Calculated properties

At the r²SCAN level, tetragonal AuBSe2 (I-42d) shows a volume of 19.0 Å³/atom. At the r2SCAN+D3(BJ) level, orthorhombic ordered HfS1.5Se0.5 (Fmm2) (12 GPa) (remark: doubtful) shows a lattice constant b of 8.682 Å.